Calculated properties

MgSbO$_{2}$F (P2$_{1}$/m); rVV10; lowest optical-branch frequency at the BZ center (negative for an imaginary mode) 86.87 cm⁻¹
Al$_{4}$C$_{2}$SSe (I$\bar{4}$); PET-OMAD-S (machine-learned potential); mean atomic volume 15.8 Å3/atom
Cu$_{8}$Se$_{3}$O (F$\bar{4}$3m); LDA; mean atomic volume 19.2 Å3/atom
Li$_{5}$CuO$_{4}$ (C2/m), (100) in-plane biaxial strain of -0.5%; PBEsol (remark: without LO-TO splitting); highest optical phonon frequency at Γ 641 cm⁻¹